First-principles data

1. Si substituting for Co at the coincidence interface of Si-terminated CoSi2(111) with Ta-terminated WC-type TaN(0001), one antisite atom per 0.86 nm², matched at 7:12 surface cells, rotated by 10.9°, TaN strained by -2.2% and -2.2%: PBEsol (remark: the same calculation in r2SCAN missed its lab check; an idealized interface, with no sites tried inside the TaN; the conductor would break within itself first) negative of the Rice–Wang embrittling potency for an antisite atom on the TaN fracture surface -0.16 eV